First-principles data

We ran SevenNet-l3i5 (machine-learned potential) on YPtInAl4 (space group P4/mmm) and found that its elastic stiffness coefficient c44 is 27.72 GPa, its Voigt-Reuss-Hill Poisson ratio ν_VRH is 0.351, its longitudinal sound speed in the polycrystalline material is 4.647 km s⁻¹, its polycrystalline transverse sound velocity is 2.225 km s⁻¹ and its θD from elastic constants is 277.5 K.

We ran PET-MAD-S 1.6 (machine-learned potential) on MgB2SiO6 (space group R-3) and found that its elastic stiffness coefficient c44 is 78.33 GPa, its Voigt-Reuss-Hill Poisson ratio ν_VRH is 0.217, its longitudinal sound speed in the polycrystalline material is 9.777 km s⁻¹, its polycrystalline transverse sound velocity is 5.880 km s⁻¹ and its θD from elastic constants is 960.0 K.

We ran EAM (force field) on Au3AgNi2 (space group P4/mmm) and found that its elastic stiffness coefficient c44 is 57.39 GPa, its Voigt-Reuss-Hill Poisson ratio ν_VRH is 0.379, its longitudinal sound speed in the polycrystalline material is 3.549 km s⁻¹, its polycrystalline transverse sound velocity is 1.568 km s⁻¹ and its θD from elastic constants is 213.7 K.

We ran DFT (PBEsol) on AgCuTl2S4 (space group I-4) and found that its elastic stiffness coefficient c44 is 27.14 GPa, its Voigt-Reuss-Hill Poisson ratio ν_VRH is 0.366, its longitudinal sound speed in the polycrystalline material is 3.703 km s⁻¹, its polycrystalline transverse sound velocity is 1.704 km s⁻¹ and its θD from elastic constants is 200.2 K.

When Rb2AgF5 (space group P4/mmm) is calculated with SevenNet-l3i5 (machine-learned potential), the elastic stiffness coefficient c44 is 3.92 GPa, the Voigt-Reuss-Hill Poisson ratio ν_VRH is 0.329, the longitudinal sound speed in the polycrystalline material is 2.633 km s⁻¹, the polycrystalline transverse sound velocity is 1.330 km s⁻¹ and the θD from elastic constants is 160.8 K.

When CaAl2TiO6 (space group R-3) is calculated with PET-OMat-S (machine-learned potential), the elastic stiffness coefficient c44 is 31.71 GPa, the Voigt-Reuss-Hill Poisson ratio ν_VRH is 0.278, the longitudinal sound speed in the polycrystalline material is 7.930 km s⁻¹, the polycrystalline transverse sound velocity is 4.397 km s⁻¹ and the θD from elastic constants is 635.4 K.

We ran PET-OMat-S+D3(BJ) (machine-learned potential) on Cd3Mn2SeTe4 (space group I-4m2) (remark: not the ground state) and found that its elastic stiffness coefficient c44 is 17.23 GPa, its Voigt-Reuss-Hill Poisson ratio ν_VRH is 0.372, its longitudinal sound speed in the polycrystalline material is 3.268 km s⁻¹, its polycrystalline transverse sound velocity is 1.473 km s⁻¹ and its θD from elastic constants is 156.5 K.

We ran PET-OMAD-S+D3(BJ) (machine-learned potential) on CsKNa2S2 (space group P4mm) and found that its elastic stiffness coefficient c44 is 9.48 GPa, its Voigt-Reuss-Hill Poisson ratio ν_VRH is 0.307, its longitudinal sound speed in the polycrystalline material is 3.833 km s⁻¹, its polycrystalline transverse sound velocity is 2.024 km s⁻¹ and its θD from elastic constants is 227.6 K.

When CuAuAgIn2 (space group P3m1) is calculated with MACE-MPA-0 (machine-learned potential), the elastic stiffness coefficient c44 is 17.74 GPa, the Voigt-Reuss-Hill Poisson ratio ν_VRH is 0.410, the longitudinal sound speed in the polycrystalline material is 2.978 km s⁻¹, the polycrystalline transverse sound velocity is 1.164 km s⁻¹ and the θD from elastic constants is 143.7 K.

When Ga3PAsSb (space group P3m1) is calculated with DFT (PBEsol), the elastic stiffness coefficient c44 is 34.57 GPa, the Voigt-Reuss-Hill Poisson ratio ν_VRH is 0.248, the Vickers hardness predicted by an empirical model is 5.958 GPa, the longitudinal sound speed in the polycrystalline material is 4.803 km s⁻¹, the polycrystalline transverse sound velocity is 2.780 km s⁻¹ and the θD from elastic constants is 319.9 K.

We ran DFT (PBEsol) on Tl2Te5 (space group I4/m) and found that its elastic stiffness coefficient c44 is 2.07 GPa.

We ran DFT (PBEsol) on HfPdGe (space group F-43m) and found that its elastic stiffness coefficient c44 is 78.75 GPa, its Voigt-Reuss-Hill Poisson ratio ν_VRH is 0.324, its longitudinal sound speed in the polycrystalline material is 4.651 km s⁻¹, its polycrystalline transverse sound velocity is 2.373 km s⁻¹ and its θD from elastic constants is 298.4 K.

We ran SevenNet-l3i5 (machine-learned potential) on HfTiGe (space group I4/mmm) and found that its elastic stiffness coefficient c44 is 46.47 GPa and its Voigt-Reuss-Hill Poisson ratio ν_VRH is 0.336.

We ran MACE-MPA-0 (machine-learned potential) on La2PtSe (space group R-3m) and found that its elastic stiffness coefficient c44 is 27.96 GPa, its Voigt-Reuss-Hill Poisson ratio ν_VRH is 0.328, its longitudinal sound speed in the polycrystalline material is 3.407 km s⁻¹, its polycrystalline transverse sound velocity is 1.725 km s⁻¹ and its θD from elastic constants is 187.7 K.

We ran EAM (force field) on Zr3NiAgCuAl3 (space group P-6) and found that its elastic stiffness coefficient c44 is 43.53 GPa, its Voigt-Reuss-Hill Poisson ratio ν_VRH is 0.422, its longitudinal sound speed in the polycrystalline material is 4.548 km s⁻¹, its polycrystalline transverse sound velocity is 1.671 km s⁻¹ and its θD from elastic constants is 217.7 K.

When PbGeO4 (space group P-42_1m) is calculated with DFT (PBEsol), the elastic stiffness coefficient c44 is 62.94 GPa and the Voigt-Reuss-Hill Poisson ratio ν_VRH is 0.319.

When TiAg2Zn (space group I4/mmm) is calculated with PET-OMAD-S (machine-learned potential), the elastic stiffness coefficient c44 is 72.85 GPa and the Voigt-Reuss-Hill Poisson ratio ν_VRH is 0.375.

When Pt3Li2 (space group P-3m1) is calculated with PET-MAD-S 1.6 (machine-learned potential), the elastic stiffness coefficient c44 is 24.46 GPa and the Voigt-Reuss-Hill Poisson ratio ν_VRH is 0.306.

We ran PET-OMAD-S (machine-learned potential) on RbLaSe2 (space group R-3m) and found that its elastic stiffness coefficient c44 is 20.40 GPa, its Voigt-Reuss-Hill Poisson ratio ν_VRH is 0.283, its longitudinal sound speed in the polycrystalline material is 3.449 km s⁻¹, its polycrystalline transverse sound velocity is 1.896 km s⁻¹ and its θD from elastic constants is 195.9 K.

We ran SevenNet-0 (machine-learned potential) on SrCaS2O8 (space group R-3) and found that its elastic stiffness coefficient c44 is 31.71 GPa, its Voigt-Reuss-Hill Poisson ratio ν_VRH is 0.308, its longitudinal sound speed in the polycrystalline material is 5.008 km s⁻¹, its polycrystalline transverse sound velocity is 2.640 km s⁻¹ and its θD from elastic constants is 370.1 K.

When VW3 (space group P4/mmm) is calculated with MACE-MPA-0 (machine-learned potential), the elastic stiffness coefficient c44 is 101.0 GPa, the Voigt-Reuss-Hill Poisson ratio ν_VRH is 0.341, the longitudinal sound speed in the polycrystalline material is 5.575 km s⁻¹, the polycrystalline transverse sound velocity is 2.739 km s⁻¹ and the θD from elastic constants is 367.1 K.

We ran PET-OMat-S (machine-learned potential) on Rb4PI (space group R-3m) and found that its elastic stiffness coefficient c44 is 5.10 GPa, its Voigt-Reuss-Hill Poisson ratio ν_VRH is 0.276, its longitudinal sound speed in the polycrystalline material is 2.334 km s⁻¹, its polycrystalline transverse sound velocity is 1.298 km s⁻¹ and its θD from elastic constants is 115.1 K.

We ran DFT (PBEsol) on ZrHgSe2 (space group R-3m) and found that its elastic stiffness coefficient c44 is 7.43 GPa, its Voigt-Reuss-Hill Poisson ratio ν_VRH is 0.220, its longitudinal sound speed in the polycrystalline material is 2.473 km s⁻¹, its polycrystalline transverse sound velocity is 1.482 km s⁻¹ and its θD from elastic constants is 166.2 K.

When CrPt4 (space group I4/m) is calculated with SevenNet-l3i5 (machine-learned potential) (remark: not the ground state), the elastic stiffness coefficient c44 is 84.14 GPa, the Voigt-Reuss-Hill Poisson ratio ν_VRH is 0.365, the longitudinal sound speed in the polycrystalline material is 3.983 km s⁻¹, the polycrystalline transverse sound velocity is 1.835 km s⁻¹ and the θD from elastic constants is 249.0 K.